According to r²SCAN+rVV10 on rev-vdW-DF2 geometries, an ordered monolayer of the thiol C6HF5S (R-SH → RS* + H*, R = pentafluorophenyl, H* on a surface anion) on uncoated wurtzite-phase ZnO (10-10) (remark: this kind of calculation missed its lab check) has a packing density with the lowest energy per molecule among 2.39, 2.98 and 3.98 of 2.98 molecules/nm².
At the B2GP-PLYP-D3(BJ)//ωB97X-D3(BJ) level, the gas-phase ion-pair formation e⁻ + NbCl4(NEtMe) → NbCl3(NEtMe)⁺ + Cl⁻ + e⁻ (remark: not checked against measurements) shows a thermodynamic threshold energy at 0 K of 6.42 eV.
At the HSE06 (relaxed in HSE06) level, H interstitial in 10:1:1 (In:Ga:Zn) amorphous In-Ga-Zn oxide (remark: a learned potential made the glass; the activation energy is too high, to judge by measurements) shows a σ(Em) for long-range migration from the deepest site, over samples, q = +1 of 0.15 eV.
According to PBEsol on rescaled r²SCAN geometries, interstitial Br diffusion in Ru2Al3 in I4/mmm (remark: not checked against measurements; the small cell strains the interstitial, raising its energy; the small cell strains the saddle, raising its energy; reaching this path from the most stable site may cost more) has a 3D migration energy barrier Em without zero-point correction of 2.98 eV and a migration energy Em for three-dimensional diffusion including r2SCAN ZPE of 2.97 eV.